crystal; symmetry; case; method; result
tetragonal AuLaO; P4/nmm; holes; HSE06+SOC; "Seebeck coefficient at 600 K and a carrier concentration of 1e+18 cm⁻³ -143 μV K⁻¹; Seebeck coefficient at 600 K and a carrier concentration of 1e+19 cm⁻³ 197 μV K⁻¹; Seebeck coefficient at 600 K and a carrier concentration of 1e+20 cm⁻³ 208 μV K⁻¹; Seebeck coefficient at 600 K and a carrier concentration of 1e+21 cm⁻³ 112 μV K⁻¹"
β-MgCl2; P-3m1; holes; HSE06+SOC; "Seebeck coefficient at 900 K and a carrier concentration of 1e+18 cm⁻³ 752 μV K⁻¹; Seebeck coefficient at 900 K and a carrier concentration of 1e+19 cm⁻³ 554 μV K⁻¹; Seebeck coefficient at 900 K and a carrier concentration of 1e+20 cm⁻³ 358 μV K⁻¹; Seebeck coefficient at 900 K and a carrier concentration of 1e+21 cm⁻³ 180 μV K⁻¹"